First-principles data

| Compound | Case | Theory | Remark | Result |
|---|---|---|---|---|
| amorphous multicomponent oxide with In, Ga and Zn cations in a mole ratio of 1:4:1 | O atom (bonded to 1 In, 1 Ga and 1 Zn; 3.52 Å from the defect) at an O vacancy holding one H (charge -1; as H on metal; the missing O was bonded to 3 Ga; nearest metals Ga at 1.8 Å, Ga at 2.2 Å, Ga at 2.4 Å, Ga at 2.8 Å and Zn at 3.2 Å) | LAK on r2SCAN geometries | such values missed their lab check; a learned potential made the glass; it may ionize in a larger cell; metals trap two of the electrons, and in HSE06 such forms are almost never as stable as charge +1 | ¹⁷O quadrupole coupling constant (C_Q) 4.76 MHz |
| amorphous multicomponent oxide with In, Ga and Zn cations in a mole ratio of 1:3:2 | O atom (bonded to 1 In and 2 Ga; 3.95 Å from the defect) at an O vacancy (charge +2; the missing O was bonded to 2 In and 1 Ga; nearest metals Ga at 2.0 Å, Ga at 2.4 Å, In at 2.4 Å, In at 3.0 Å and Ga at 3.0 Å) | LAK on r2SCAN geometries | such values missed their lab check; a learned potential made the glass; includes a lasting rearrangement of the glass | ¹⁷O quadrupole coupling constant (C_Q) 4.37 MHz |
| amorphous ternary oxide containing indium and gallium in a mole ratio of 1 to 5 | O atom (bonded to 4 Ga; to 3 Ga without the defect; 2.48 Å from the defect) at an O vacancy (charge 0; the missing O was bonded to 3 Ga; nearest metals Ga at 1.4 Å, Ga at 1.5 Å, Ga at 2.3 Å, Ga at 2.7 Å and Ga at 3.4 Å) | LAK on r2SCAN geometries | such values missed their lab check; a learned potential made the glass; includes a lasting rearrangement of the glass | ¹⁷O quadrupole coupling constant (C_Q) -3.62 MHz |
| amorphous InGaZnO4 of low density (4.75 g/cm³) | O atom (bonded to 4 Zn; 2.87 Å from the defect) at an O vacancy (charge +2; the missing O was bonded to 2 In and 1 Zn; nearest metals Zn at 2.4 Å, Zn at 2.8 Å, In at 2.9 Å, Ga at 3.9 Å and Zn at 4.0 Å) | r2SCAN | such values missed their lab check; a learned potential made the glass; includes a lasting rearrangement of the glass; the sign means little, as η is near 1 | ¹⁷O quadrupole coupling constant (C_Q) 2.09 MHz; η (EFG) 0.95 |
| amorphous ternary oxide containing indium and zinc in a mole ratio of 1 to 5 | O atom (bonded to 4 Zn; 3.13 Å from the defect) at an O vacancy (charge +2; the missing O was bonded to 4 Zn; nearest metals Zn at 1.9 Å, Zn at 2.0 Å, Zn at 2.1 Å, Zn at 2.5 Å and Zn at 2.9 Å) | HSE06 on r2SCAN geometries | such values missed their lab check; a learned potential made the glass | ¹⁷O quadrupole coupling constant (C_Q) -2.06 MHz |
| amorphous multicomponent oxide with In, Ga and Zn cations in a mole ratio of 2:2:1 | O atom (bonded to 1 In, 1 Ga and 1 Zn; 3.74 Å from the defect) at interstitial H (charge -1; as a hydroxyl; nearest metals Ga at 2.4 Å, In at 2.4 Å, Zn at 2.5 Å, Zn at 2.7 Å and In at 3.1 Å) | HSE06 on r2SCAN geometries | such values missed their lab check; a learned potential made the glass; metals trap two of the electrons, and in HSE06 such forms are almost never as stable as charge +1; includes a lasting rearrangement of the glass | ¹⁷O quadrupole coupling constant (C_Q) 6.12 MHz |
| amorphous ternary oxide containing gallium and zinc in a mole ratio of 5 to 1 | O atom (bonded to 3 Ga; 3.77 Å from the defect) at an O vacancy holding two H (charge 0; as two H on metals; the missing O was bonded to 2 Ga and 2 Zn; nearest metals Zn at 1.8 Å, Ga at 2.0 Å, Ga at 2.1 Å, Zn at 2.3 Å and Ga at 3.3 Å) | r2SCAN | such values missed their lab check; a learned potential made the glass | ¹⁷O quadrupole coupling constant (C_Q) 4.77 MHz; η (EFG) 0.28 |
| amorphous In-Ga-Zn oxide (In:Ga:Zn = 2:1:1) | O atom (bonded to 3 In; to 4 In without the defect; 1.56 Å from the defect) at interstitial H (charge +1; as a hydroxyl; nearest metals Ga at 2.5 Å, In at 2.6 Å, In at 2.6 Å, Zn at 2.8 Å and In at 2.9 Å) | LAK on r2SCAN geometries | such values missed their lab check; a learned potential made the glass | ¹⁷O quadrupole coupling constant (C_Q) 2.63 MHz |
| amorphous multicomponent oxide with In, Ga and Zn cations in a mole ratio of 1:2:1 | O atom (bonded to 1 In, 1 Ga and 2 Zn; 3.45 Å from the defect) at interstitial H (charge +1; as a hydroxyl; nearest metals Ga at 2.5 Å, In at 2.7 Å, Zn at 2.7 Å, In at 2.9 Å and Ga at 2.9 Å) | r2SCAN | such values missed their lab check; a learned potential made the glass | ¹⁷O quadrupole coupling constant (C_Q) 2.20 MHz; η (EFG) 0.62 |
| amorphous multicomponent oxide with In, Ga and Zn cations in a mole ratio of 4:2:3 | O atom (bonded to 1 In and 2 Ga; 3.15 Å from the defect) at an O vacancy (charge +2; the missing O was bonded to 1 In, 1 Ga and 1 Zn; nearest metals Zn at 2.1 Å, Ga at 2.4 Å, In at 2.5 Å, In at 3.0 Å and Zn at 3.0 Å) | r2SCAN | such values missed their lab check; a learned potential made the glass; the sign means little, as η is near 1 | ¹⁷O quadrupole coupling constant (C_Q) 3.69 MHz; η (EFG) 0.92 |
| amorphous multicomponent oxide with In, Ga and Zn cations in a mole ratio of 5:1:6 | O atom (bonded to 1 In, 1 Ga and 2 Zn; 3.02 Å from the defect) at interstitial H (charge -1; as a hydroxyl; nearest metals Zn at 2.1 Å, In at 2.4 Å, Zn at 2.5 Å, Zn at 2.6 Å and Zn at 2.9 Å) | HSE06 on r2SCAN geometries | such values missed their lab check; a learned potential made the glass; the structure isn't a minimum in HSE06; it may ionize in a larger cell; metals trap two of the electrons, and in HSE06 such forms are almost never as stable as charge +1; includes a lasting rearrangement of the glass | ¹⁷O quadrupole coupling constant (C_Q) -3.33 MHz |
| amorphous ternary oxide containing gallium and zinc in a mole ratio of 1 to 2 | O atom (bonded to 2 Ga and 1 Zn; to 3 Ga without the defect; 2.83 Å from the defect) at an O vacancy holding one H (charge +1; as H on metal; the missing O was bonded to 2 Ga and 2 Zn; nearest metals Ga at 1.7 Å, Zn at 2.5 Å, Zn at 2.7 Å, Zn at 3.4 Å and Ga at 3.6 Å) | LAK on r2SCAN geometries | such values missed their lab check; a learned potential made the glass; includes a lasting rearrangement of the glass | ¹⁷O quadrupole coupling constant (C_Q) 4.70 MHz |
| amorphous multicomponent oxide with In, Ga and Zn cations in a mole ratio of 1:3:6 | O atom (bonded to 1 In and 3 Zn at 1.93 to 2.11 Å), quenched sample no. 1, free of defects | HSE06 on r2SCAN geometries | such values missed their lab check; a learned potential made the glass | ¹⁷O quadrupole coupling constant (C_Q) 2.33 MHz |
| amorphous In2O3 | O atom (bonded to 3 In; 3.18 Å from the defect) at an O vacancy (charge 0; the missing O was bonded to 4 In; nearest metals In at 1.6 Å, In at 1.8 Å, In at 2.4 Å, In at 2.5 Å and In at 3.7 Å) | HSE06 on r2SCAN geometries | such values missed their lab check; a learned potential made the glass | ¹⁷O quadrupole coupling constant (C_Q) 3.65 MHz |
| amorphous ternary oxide containing indium and gallium in a mole ratio of 2 to 1 | O atom (bonded to 3 In and 1 Ga; 2.69 Å from the defect) at interstitial H (charge -1; as H on metal; nearest metals In at 1.8 Å, In at 2.2 Å, In at 2.5 Å, In at 3.0 Å and In at 3.2 Å) | LAK on r2SCAN geometries | such values missed their lab check; a learned potential made the glass; usually not the lowest form at this charge; includes a lasting rearrangement of the glass | ¹⁷O quadrupole coupling constant (C_Q) -2.32 MHz |
| amorphous In-Ga-Zn oxide (In:Ga:Zn = 3:1:2) | O atom (bonded to 1 In and 2 Ga at 1.81 to 2.21 Å), defect-free, quenched sample 4 | LAK on r2SCAN geometries | such values missed their lab check; a learned potential made the glass | ¹⁷O quadrupole coupling constant (C_Q) 4.77 MHz |
| amorphous ternary oxide containing indium and zinc in a mole ratio of 5 to 1 | O atom (bonded to 4 In at 2.15 to 2.31 Å) (the higher in coupling of 2 such), quenched sample no. 1, free of defects | r2SCAN | such values missed their lab check; a learned potential made the glass | ¹⁷O quadrupole coupling constant (C_Q) 2.86 MHz; η (EFG) 0.23 |
| amorphous In-Ga-Zn oxide (In:Ga:Zn = 10:1:1) | O atom (bonded to 4 In; 2.85 Å from the defect) at an O vacancy holding one H (charge -1; as H on metal; the missing O was bonded to 4 In; nearest metals In at 2.2 Å, In at 2.2 Å, In at 2.2 Å, In at 2.3 Å and In at 3.6 Å) | HSE06 on r2SCAN geometries | such values missed their lab check; a learned potential made the glass; it may ionize in a larger cell; metals trap two of the electrons, and in HSE06 such forms are almost never as stable as charge +1 | ¹⁷O quadrupole coupling constant (C_Q) 2.42 MHz |
| amorphous multicomponent oxide with In, Ga and Zn cations in a mole ratio of 1:1:2 | O atom (bonded to 1 Ga and 2 Zn; 3.43 Å from the defect) at an O vacancy (charge 0; the missing O was bonded to 2 In and 2 Zn; nearest metals Zn at 1.7 Å, In at 1.8 Å, In at 2.5 Å, Zn at 2.6 Å and Zn at 3.5 Å) | LAK on r2SCAN geometries | such values missed their lab check; a learned potential made the glass | ¹⁷O quadrupole coupling constant (C_Q) 4.44 MHz |
| amorphous In-Ga-Zn oxide (In:Ga:Zn = 3:2:1) | O atom (bonded to 2 In, 1 Ga and 1 Zn; 2.64 Å from the defect) at an O vacancy holding one H (charge +1; as H on metal; the missing O was bonded to 2 In and 1 Zn; nearest metals In at 1.9 Å, Zn at 2.3 Å, In at 2.6 Å, Ga at 2.9 Å and Ga at 3.3 Å) | HSE06 on r2SCAN geometries | such values missed their lab check; a learned potential made the glass; includes a lasting rearrangement of the glass | ¹⁷O quadrupole coupling constant (C_Q) -3.78 MHz |
| amorphous In-Ga oxide (In:Ga = 3:1) | O atom (bonded to 3 In; 2.55 Å from the defect) at an O vacancy holding one H (charge -1; as H on metal; the missing O was bonded to 4 In; nearest metals Ga at 1.6 Å, In at 2.2 Å, In at 2.3 Å, In at 2.6 Å and In at 3.7 Å) | LAK on r2SCAN geometries | such values missed their lab check; a learned potential made the glass; it may ionize in a larger cell; metals trap two of the electrons, and in HSE06 such forms are almost never as stable as charge +1 | ¹⁷O quadrupole coupling constant (C_Q) 4.45 MHz |
| amorphous multicomponent oxide with In, Ga and Zn cations in a mole ratio of 2:1:3 | O atom (bonded to 3 In and 1 Zn at 1.97 to 2.30 Å), quenched sample no. 1, free of defects | HSE06 on r2SCAN geometries | such values missed their lab check; a learned potential made the glass | ¹⁷O quadrupole coupling constant (C_Q) -2.18 MHz |
| Ga2O3 (amorphous) | O atom (bonded to 4 Ga at 1.85 to 2.15 Å), quenched sample no. 2, free of defects | r2SCAN with semicore states | such values missed their lab check; a learned potential made the glass | ¹⁷O quadrupole coupling constant (C_Q) -1.84 MHz |
| amorphous multicomponent oxide with In, Ga and Zn cations in a mole ratio of 2:3:1 | O atom (bonded to 3 Ga at 1.84 to 1.89 Å), quenched sample no. 1, free of defects | HSE06 on r2SCAN geometries | such values missed their lab check; a learned potential made the glass | ¹⁷O quadrupole coupling constant (C_Q) 5.64 MHz |
| amorphous multicomponent oxide with In, Ga and Zn cations in a mole ratio of 3:1:1 | O atom (bonded to 2 In, 1 Ga and 1 Zn; 3.07 Å from the defect) at an O vacancy (charge +2; the missing O was bonded to 3 In; nearest metals In at 2.2 Å, In at 2.2 Å, In at 2.7 Å, In at 3.4 Å and In at 3.6 Å) | LAK on r2SCAN geometries | such values missed their lab check; a learned potential made the glass; includes a lasting rearrangement of the glass | ¹⁷O quadrupole coupling constant (C_Q) -3.00 MHz |
| amorphous multicomponent oxide with In, Ga and Zn cations in a mole ratio of 4:1:1 | O atom (bonded to 2 In and 2 Zn; 2.76 Å from the defect) at interstitial H (charge -1; as a hydroxyl; nearest metals In at 2.5 Å, Zn at 2.6 Å, In at 2.7 Å, In at 2.7 Å and In at 3.0 Å) | HSE06 on r2SCAN geometries | such values missed their lab check; a learned potential made the glass; it may ionize in a larger cell; metals trap two of the electrons, and in HSE06 such forms are almost never as stable as charge +1 | ¹⁷O quadrupole coupling constant (C_Q) -1.36 MHz |
| amorphous ternary oxide containing indium and zinc in a mole ratio of 1 to 3 | O atom (bonded to 4 Zn; 2.46 Å from the defect) at interstitial H (charge -1; as H on metal; nearest metals Zn at 1.7 Å, Zn at 1.8 Å, Zn at 2.5 Å, Zn at 2.6 Å and Zn at 3.0 Å) | LAK on r2SCAN geometries | such values missed their lab check; a learned potential made the glass; usually not the lowest form at this charge; includes a lasting rearrangement of the glass | ¹⁷O quadrupole coupling constant (C_Q) -2.04 MHz |
| amorphous multicomponent oxide with In, Ga and Zn cations in a mole ratio of 1:1:4 | O atom (bonded to 1 In and 3 Zn at 1.96 to 2.24 Å), quenched sample no. 3, free of defects | LAK on r2SCAN geometries | such values missed their lab check; a learned potential made the glass | ¹⁷O quadrupole coupling constant (C_Q) -2.02 MHz |